Calculated properties

scalar-relativistic LDA gives an isolated H⁰–Ag⁰ atom pair (lowest-energy state found, zero impact parameter, as a function of c.m. collision energy) (remark: not checked against measurements) a distance of closest approach (at 1000 eV) of 0.1943 Å and a distance of closest approach (at 3000 eV) of 0.1044 Å.